DFT results

| Crystal | Symmetry | System | Method | κph [W m⁻¹ K⁻¹] | Lattice thermal conductivity without isotope scattering [W m⁻¹ K⁻¹] | Lattice contribution to the thermal conductivity with 100 nm grains [W m⁻¹ K⁻¹] | Phonon thermal diffusivity [mm²/s] | Constant-volume volumetric heat capacity ρc_v [MJ/(m³ K)] | Heat-capacity-weighted phonon–phonon linewidth in per cent of frequency |
|---|---|---|---|---|---|---|---|---|---|
| triclinic CoMgGe2O6 | P-1 | 600 K | r²SCAN+U | 5.4 | 5.4 | 4.0 | 1.6 | 3.43 | 3.1 |